Computed values

* am-Al2O3 with a surface OH concentration of 7.2 per nm², C atom (bonded to 3 H and Hf) of intact adsorbed Hf(MeCp)2Me(OMe), coverage 0.45 per nm²: HSE06 ΔSCF on r²SCAN+rVV10 geometries (remark: its lab check passed, but had no case like this; one small patch, and a learned potential made the glass; the surface is metastable, as it has a lower form; a bond of the surface opens) C 1s core ionization energy (relative to the vacuum level of the surface with no adsorbate, calibrated using one experimental peak) 287.75 eV
* the reaction MoCp(CO)2(NO)* → MoCp(CO)(NO)* + CO* on Mo(321) precovered with 10.8 H per nm², 1.67 nm² cell: harmonic transition-state theory on rev-vdW-DF2 (remark: this method missed its lab check on clean surfaces' barriers; an adsorbed state may be short-lived; may be too fast, as any rise to the separated fragments isn't counted) log10 of the forward rate coefficient in s⁻¹ at 200 °C 8.5, log10 of the forward rate coefficient in s⁻¹ at 300 °C 9.3, log10 of the forward rate coefficient in s⁻¹ at 400 °C 9.9
* In-Ga-Zn oxide (amorphous, 3:1:1 metal atomic ratio), H atom (of a hydroxyl; nearest O at 0.986 and 1.82 Å; its O has In at 2.17 Å (which has 6 O), In at 2.23 Å (5 O)) at interstitial H (charge -1; as a hydroxyl; nearest metals In at 2.7 Å, In at 2.7 Å, In at 2.7 Å, In at 2.8 Å and Ga at 3.1 Å): LAK on r²SCAN geometries (remark: such values missed their lab check, which had only other elements; a learned potential made the glass; metals trap two of the electrons, and in HSE06 such forms are almost never as stable as charge +1; includes a lasting rearrangement of the glass) ²H C_Q 0.227 MHz, EFG asymmetry parameter η 0.09
* surface reaction CH3OH_ads → CH3O_ads + H_ads on Rh(211) with 9.4 × 10¹⁴ cm⁻² of preadsorbed CO, 1.07 nm² cell: harmonic transition-state theory on optB88-vdW//rev-vdW-DF2 (remark: the same calculation in rev-vdW-DF2 missed its lab check on clean surfaces' barriers; the layer rearranges into a higher form than its reference, and a lower one may exist; any barrier to entering the layer is left out) log10 γ (reaction probability per gas-phase collision with the surface, no blocking by the layer, 300 °C) -5.3
* monoclinic HfO2 (P21/c), C on O's site next to In on Hf's site, in its lowest form at each charge: DD-r²SCAN (remark: the pair may not be bound; its two charges lie on unlike sites or axes; not checked against measurements) ε(3-/0) − E_v 3.77 eV, ∂(ε(0/-3) − E_VBM)/∂P 21 meV/GPa, pressure coefficient of the (0/-3) transition level relative to the conduction band, as depth below the CBM -13 meV/GPa
* amorphous In-Ga-Zn oxide (In:Ga:Zn = 1:4:1), O atom (bonded to 3 Ga; 3.44 Å from the defect) at an O vacancy (charge 0; the missing O was bonded to 2 Ga; nearest metals Ga at 1.7 Å, Ga at 1.7 Å, Zn at 2.7 Å, Ga at 2.9 Å and Zn at 3.1 Å): HSE06 on r²SCAN geometries (remark: such values missed their lab check; a learned potential made the glass) ¹⁷O quadrupole coupling C_Q (eQV_zz/h) 3.41 MHz
* In-Ga-Zn oxide (amorphous, 1:1:4 metal atomic ratio), In atom (bonded to 4 O; to 5 O without the defect; 2.61 Å from the defect) at an O vacancy holding two H (charge +2; as one H on metal and a hydroxyl; the missing O was bonded to 1 In, 1 Ga and 2 Zn; nearest metals Ga at 1.9 Å, Zn at 2.0 Å, In at 2.6 Å, Ga at 3.3 Å and Zn at 3.5 Å): DFT (r2SCAN) (remark: such values missed their lab check, which had only other elements; a learned potential made the glass; the structure isn't a minimum in HSE06) ¹¹⁵In quadrupolar coupling constant C_Q 301 MHz, EFG asymmetry parameter η 0.46
* interstitial oxygen near the interface between Al2O3 and Si(001), 1.9 Å into the Si from interface 2, the lower (001) face of Si against Al2O3, bonded to 2 Si at charge 0, bonded to 2 Si at charge -2: hybrid DFT (HSE06) (remark: one site in one model) total spin moment in charge state 0 0.00 Bohr magnetons, nearest-neighbour distance of the O atom (O–Si), q = 0 1.629 Å, intrinsic atomic orbital charge, O atom, q = 0 -0.90 e
* reaction BH3* + F* → BH2* + HF* on Ir(211) precovered with 12.8 F per nm², 1.09 nm² cell: harmonic transition-state theory on optB88-vdW//rev-vdW-DF2 (remark: the same calculation in rev-vdW-DF2 missed its lab check on clean surfaces' barriers; a bond is so stretched that an adsorbate may be little more than its pieces; the layer rearranges into a higher form than its reference, and a lower one may exist; an adsorbed state may be short-lived) log10(k_rev/s⁻¹) at 300 °C, per site at unit coverages -2.0
* diamond(111), with one H on each top C atom, etch step (*C)2CH2 → the surface without it + CH2(g) (CH2 leaving; once the site has reacted with 1 H2), 0.88 nm² cell: rev-vdW-DF2//r²SCAN+rVV10 (remark: r2SCAN+rVV10 missed its lab check on barriers; a spin crossing wasn't calculated; the path was followed in a higher electronic state) E_a 3.99 eV, transition-state energy relative to the adsorbed products 0.11 eV, overall energy barrier (largest increase from any state to a subsequent one, including desorption) 4.10 eV
* LaSi2 (I41/amd), interstitial O next to a vacancy of La: RPBE + defect scattering theory (remark: not checked against measurements; probably only metastable against splitting into two defects) orientationally averaged specific residual resistivity (dilute limit) 24.6 μΩ cm per at.%
* interstitial Ir in amorphous Nb2O5, charge +1, mean over cells: PBEsol on r²SCAN geometries (remark: not checked against measurements; a learned potential made the glass) overall barrier to travel 10 Å from the most stable position 2.32 eV